SevenNet-0 (machine-learned potential) run on wurtzite SiGe finished: bulk modulus = 77 GPa
PBEsol run on Ga₂InAs₃ (space group I4̄m2), -1.2% (001) biaxial strain finished: energy relative to the unstrained cell = 2.152 meV/atom, mean in-plane stress, positive in tension = -1.168 GPa
r2SCAN+D3(BJ) run on AuSbS₂ (space group P4mm), under uniaxial strain of +2.4% in the [110] direction, other dimensions fixed finished: density of states within about 0.2 eV of the Fermi level = 0.223 states/eV per atom, mean Fermi velocity = 10.80 10⁵ m/s
PBEsol run on Nb₂Pd₃S₈ (space group Pbam) finished: energy of formation = -0.77 eV per atom